Calculated properties

Crystal & Case & Functional & Remark & ⁶⁷Zn quadrupole coupling constant (C_Q) [MHz] \\
\hline
amorphous oxide of Ga and Zn in the atomic ratio 1:5 & Zn atom (bonded to 4 O; 3.49 Å from the defect) at interstitial H (charge +1; as a hydroxyl; nearest metals Zn at 2.4 Å, Zn at 2.6 Å, Zn at 3.1 Å, Ga at 3.1 Å and Zn at 3.1 Å) & LAK on r2SCAN geometries & such values missed their lab check; a learned potential made the glass & 40.7 \\
amorphous Ga-Zn oxide (Ga:Zn = 1:2) & Zn atom (bonded to 4 O; to 3 O without the defect; 3.68 Å from the defect) at interstitial H (charge -1; as H on metal; nearest metals Ga at 1.7 Å, Zn at 1.7 Å, Ga at 2.6 Å, Zn at 2.9 Å and Zn at 3.3 Å) & LAK on r2SCAN geometries & such values missed their lab check; a learned potential made the glass; usually not the lowest form at this charge & 14.2 \\
amorphous oxide of In and Zn in the atomic ratio 1:5 & Zn atom (bonded to 4 O; 3.75 Å from the defect) at interstitial H (charge -1; as a hydroxyl; nearest metals Zn at 2.3 Å, Zn at 2.5 Å, Zn at 2.5 Å, Zn at 2.5 Å and In at 2.8 Å) & HSE06 on r2SCAN geometries & such values missed their lab check; a learned potential made the glass; it may ionize in a larger cell; metals trap two of the electrons, and in HSE06 such forms are almost never as stable as charge +1; includes a lasting rearrangement of the glass & -12.8 \\